| crystal | system | theory | remark | result |
|---|---|---|---|---|
| aqueous cleavage of the Si-O bond of Si(OH)3-OH by HF with acetic acid | microsolvated by 3 additional H2O, c(preassociated etchant) = 1 mol/L, associative path | ωB97M-V/C-PCM//B3LYP-D4 | this method missed its lab check; the change with temperature is unreliable | log10(k_Eyring/s⁻¹) per bond at 80 °C with 1 mol/L pre-associated etchant 3.1 |
| the aqueous cleavage of the Ge-N bond of Ge(OH)3-NHGe(OH)3 (a cluster model of the oxidised surface of a nitride of Ge) by H3PO4 | 3 further explicit waters, etchant at 1 mol/L, associative path | PBE0-D3(BJ)/SMD//B3LYP-D4 | this method missed its lab check; the change with temperature is unreliable | log10 of the per-bond transition state theory rate in s⁻¹ at 80 °C in 1 M etchant 9.7; log10 of the per-bond transition state theory rate in s⁻¹ at 160 °C in 1 M etchant 7.9 |
| Si-O bond-breaking reaction of water with the borosilicate glass model Si(OH)3-OB(OH)2 in aqueous solution | microsolvated by 3 additional waters, in pure water, associative channel | ωB97M-V/C-PCM//B3LYP-D4 | this method missed its lab check; the change with temperature is unreliable | log10 of the Eyring rate constant per bond (s⁻¹) in pure water at 80 °C -1.3; log10 of the Eyring rate constant per bond (s⁻¹) in pure water at 160 °C -0.6 |
| Ga–O bond scission in Ga(OH)2(H2O)–OZn(OH)(H2O)2 (cluster model of In-, Ga-, Zn- or Sn-based oxides like IGZO or ITO) by H3PO4 in water | explicit solvation by 3 further H2O, 1 mol dm⁻³ etchant, mechanism in which the metal first coordinates the new ligand | ωB97M-V/C-PCM//B3LYP-D4 | this method missed its lab check; the change with temperature is unreliable; the metal has fewer neighbors than in many solids, so may react far more easily than its film; the metal may hold too few waters; ωB97M-V's barriers on metals are below measured ones; forms with a further bridge, which can be much lower, were left out | log10 of the per-bond transition state theory rate in s⁻¹ at 80 °C in 1 M etchant 7.2; log10 of the per-bond transition state theory rate in s⁻¹ at 160 °C in 1 M etchant 8.1 |
| aqueous-phase scission of the silicon–germanium bond in Si(GeH3)2F-GeH3 (a molecular model for SiGe) by HF | extra explicit waters: 3, etchant: 1 M, mechanism: associative | PBE0-D3(BJ)/SMD//B3LYP-D4 | this method missed its lab check; the change with temperature is unreliable; ωB97M-V's barriers for Ge and SiGe are far above those from measured etch rates | log10 of the per-bond transition state theory rate in s⁻¹ at 80 °C in 1 M etchant -1.1 |
| aqueous-phase silicon–carbon bond oxidation of Si(OSiH3)3-CH3 (a model cluster for a low-dielectric-constant organosilicate) with H2O2 as the oxidant | 3 additional explicit water molecules, 1 M etchant, stepwise oxidation | r2SCAN-D4/SMD//B3LYP-D4 | this method missed its lab check; the change with temperature is unreliable | log10 of the per-bond transition state theory rate in s⁻¹ at 80 °C in 1 M etchant -7.0 |
| aqueous-phase scission of the germanium–silicon bond in Ge(SiH3)(OH)2-SiH3 (a molecular model for SiGe) by H3PO4 | microsolvated by 3 additional H2O, c(etchant) = 1 mol/L, direct path without an adduct | LC-ωPBE-D3(BJ)/SMD//B3LYP-D4 | this method missed its lab check; the change with temperature is unreliable; ωB97M-V's barriers for Ge and SiGe are far above those from measured etch rates | log10 of the per-bond transition state theory rate in s⁻¹ at 80 °C in 1 M etchant -14.0; log10 of the per-bond transition state theory rate in s⁻¹ at 160 °C in 1 M etchant -11.2 |
| HF-facilitated water attack on cluster-modeled SiGe (Si(GeH3)(OH)2-GeH3) with Si-Ge bond rupture in an aqueous medium | microsolvated by 3 additional H2O, c(etchant) = 1 mol/L, direct path without an adduct | r2SCAN-D4/SMD//B3LYP-D4 | this method missed its lab check; the change with temperature is unreliable; ωB97M-V's barriers for Ge and SiGe are far above those from measured etch rates | log10 of the per-bond transition state theory rate in s⁻¹ at 80 °C in 1 M etchant 0.3 |